Compound	Space group	Case	experiment	Theory	Remark	Result
NbWCSi	P4/mmm	-	-	MACE-MPA-0 (machine-learned potential)	-	elastic modulus C44 36.64 GPa; VRH Poisson's ratio 0.306; isotropic aggregate VP 5.434 km s⁻¹; polycrystalline shear wave velocity 2.874 km s⁻¹; Debye temperature from elastic wave velocities 402.4 K
SnAs	Fm-3m	same cell size and shape as SnSb	-	DFT-PBEsol	-	elastic modulus C44 23.08 GPa; VRH Poisson's ratio 0.153; isotropic aggregate VP 3.186 km s⁻¹; polycrystalline shear wave velocity 2.038 km s⁻¹; Debye temperature from elastic wave velocities 219.5 K
Cu4GeSiO8	I-4	-	-	SevenNet-0 (machine-learned potential)	doubtful: it relaxed to a cell whose proportions differ from the given one's by over 8%	elastic modulus C44 27.69 GPa
ScLuBiAlO6	R3	-	-	SevenNet-l3i5 (machine-learned potential)	-	elastic modulus C44 64.18 GPa; VRH Poisson's ratio 0.303; isotropic aggregate VP 5.581 km s⁻¹; polycrystalline shear wave velocity 2.965 km s⁻¹; Debye temperature from elastic wave velocities 426.3 K
InGaSb2	R-3m	-	-	PET-MAD-S 1.6 (machine-learned potential)	-	elastic modulus C44 40.93 GPa; VRH Poisson's ratio 0.312; isotropic aggregate VP 3.490 km s⁻¹; polycrystalline shear wave velocity 1.823 km s⁻¹; Debye temperature from elastic wave velocities 205.6 K
AgAuO	P4/mmm	-	-	DFT-PBE	-	elastic modulus C44 -0.81 GPa
WMoN2	P-3m1	-	-	SevenNet-l3i5 (machine-learned potential)	-	elastic modulus C44 108.8 GPa
RhCo	P-6m2	-	-	MACE-MPA-0 (machine-learned potential)	-	elastic modulus C44 97.79 GPa; VRH Poisson's ratio 0.280; isotropic aggregate VP 6.053 km s⁻¹; polycrystalline shear wave velocity 3.346 km s⁻¹; Debye temperature from elastic wave velocities 473.4 K
delta-TaN	Fm-3m	-	-	revPBE	-	elastic modulus C44 47.74 GPa; VRH Poisson's ratio 0.354; isotropic aggregate VP 5.556 km s⁻¹; polycrystalline shear wave velocity 2.641 km s⁻¹; Debye temperature from elastic wave velocities 399.1 K
half-Heusler HfCoBi	-	-	-	DFT-PBEsol	-	elastic modulus C44 59.60 GPa; VRH Poisson's ratio 0.279; isotropic aggregate VP 4.247 km s⁻¹; polycrystalline shear wave velocity 2.351 km s⁻¹; Debye temperature from elastic wave velocities 292.3 K
TiSiO4	P-421m	-	-	rigid-ion Morse (force field)	-	elastic modulus C44 127.5 GPa
Ca2MgNiO6	P4/mmm	-	-	PET-OMat-S (machine-learned potential)	-	elastic modulus C44 3.06 GPa
V	Im-3m	-	C44 = 42.6 GPa (bcc, 298 K), Poisson's ratio = 0.3617 (298 K, quasi-isotropic), longitudinal speed of sound = 6.02 km/s, transverse speed of sound = 2.87 km/s (cubic, 0 K), Debye temperature = 383 K (A2)	DFT-PBE	-	elastic modulus C44 22.87 GPa; VRH Poisson's ratio 0.410; isotropic aggregate VP 6.045 km s⁻¹; polycrystalline shear wave velocity 2.359 km s⁻¹; Debye temperature from elastic wave velocities 334.7 K
MgCdZnS3	P3m1	-	-	SevenNet-l3i5 (machine-learned potential)	-	elastic modulus C44 16.00 GPa; VRH Poisson's ratio 0.352; isotropic aggregate VP 4.817 km s⁻¹; polycrystalline shear wave velocity 2.302 km s⁻¹; Debye temperature from elastic wave velocities 270.7 K
NiCoSn2	P6/mmm	-	-	MACE-MPA-0 (machine-learned potential)	-	elastic modulus C44 58.26 GPa
α-Ga2O3	R-3c	-	-	PET-MAD-S 1.6 (machine-learned potential)	-	elastic modulus C44 82.19 GPa
WMoO6	P4/mmm	-	-	PET-OMAD-S (machine-learned potential)	-	elastic modulus C44 64.14 GPa; VRH Poisson's ratio 0.275; isotropic aggregate VP 8.239 km s⁻¹; polycrystalline shear wave velocity 4.591 km s⁻¹; Debye temperature from elastic wave velocities 636.0 K
Sc2YN3	I4/mmm	-	-	PET-OMat-S (machine-learned potential)	-	elastic modulus C44 138.7 GPa; VRH Poisson's ratio 0.194; isotropic aggregate VP 8.547 km s⁻¹; polycrystalline shear wave velocity 5.267 km s⁻¹; Debye temperature from elastic wave velocities 741.7 K
Cd2Hg6S5Se3	P3m1	-	-	PET-OMat-S (machine-learned potential)	-	elastic modulus C44 13.79 GPa
ScTaGe2Te2	P4mm	-	-	PET-OMat-S (machine-learned potential)	-	elastic modulus C44 63.30 GPa
L12 La3In	-	-	-	DFT (LDA)	-	elastic modulus C44 25.95 GPa; VRH Poisson's ratio 0.304; isotropic aggregate VP 3.174 km s⁻¹; polycrystalline shear wave velocity 1.683 km s⁻¹; Debye temperature from elastic wave velocities 179.2 K
HgZnTe2	R3m	same cell size and shape as CdZnTe2	-	DFT (LDA)	doubtful	elastic modulus C44 16.59 GPa; VRH Poisson's ratio 0.342; isotropic aggregate VP 3.230 km s⁻¹; polycrystalline shear wave velocity 1.583 km s⁻¹; Debye temperature from elastic wave velocities 170.2 K
RuCoNiSi6	P3m1	-	-	SevenNet-l3i5 (machine-learned potential)	-	elastic modulus C44 34.09 GPa
Co2OTe	P3m1	-	-	PET-OMat-S (machine-learned potential)	doubtful: it relaxed to a cell whose proportions differ from the given one's by over 8%	elastic modulus C44 19.08 GPa; VRH Poisson's ratio 0.380; isotropic aggregate VP 3.732 km s⁻¹; polycrystalline shear wave velocity 1.639 km s⁻¹; Debye temperature from elastic wave velocities 212.9 K
Sn2GeS3	P-3m1	-	-	AM05	-	elastic modulus C44 58.02 GPa; VRH Poisson's ratio 0.248; isotropic aggregate VP 4.737 km s⁻¹; polycrystalline shear wave velocity 2.744 km s⁻¹; Debye temperature from elastic wave velocities 320.6 K
Lu2GaBiO6	P-6m2	-	-	MACE-MPA-0+D3(BJ) (machine-learned potential)	-	elastic modulus C44 52.32 GPa; VRH Poisson's ratio 0.365; isotropic aggregate VP 4.999 km s⁻¹; polycrystalline shear wave velocity 2.307 km s⁻¹; Debye temperature from elastic wave velocities 322.0 K
TaNb2C3	P-3m1	-	-	MACE-MPA-0 (machine-learned potential)	-	elastic modulus C44 222.4 GPa; VRH Poisson's ratio 0.269; isotropic aggregate VP 7.837 km s⁻¹; polycrystalline shear wave velocity 4.408 km s⁻¹; Debye temperature from elastic wave velocities 649.6 K
VFeB	P-62m	-	-	MACE-MPA-0 (machine-learned potential)	-	elastic modulus C44 159.4 GPa; VRH Poisson's ratio 0.249; isotropic aggregate VP 7.474 km s⁻¹; polycrystalline shear wave velocity 4.323 km s⁻¹; Debye temperature from elastic wave velocities 681.1 K
Cr3Mn3Ir2	P-6m2	-	-	SevenNet-l3i5 (machine-learned potential)	-	elastic modulus C44 51.05 GPa
Ga3InSb4	P3m1	-	-	PET-MAD-S 1.6 (machine-learned potential)	-	elastic modulus C44 21.92 GPa
face-centered cubic Au	-	-	C44 = 42 GPa (fcc, 298 K), Poisson's ratio = 0.43, longitudinal speed of sound = 3240 m/s, or 3.24 km/s (293 K, hard drawn), transverse speed of sound = 1.2 km/s (293 K, hard drawn), Debye temperature = 165 K (fcc, 0 K, calorimetric)	DFT (LDA)	-	elastic modulus C44 51.95 GPa; VRH Poisson's ratio 0.439; isotropic aggregate VP 3.396 km s⁻¹; polycrystalline shear wave velocity 1.117 km s⁻¹; Debye temperature from elastic wave velocities 147.8 K
Au2Cu2InBi	I4mm	-	-	MACE-MPA-0 (machine-learned potential)	-	elastic modulus C44 18.50 GPa; VRH Poisson's ratio 0.385; isotropic aggregate VP 2.908 km s⁻¹; polycrystalline shear wave velocity 1.259 km s⁻¹; Debye temperature from elastic wave velocities 156.8 K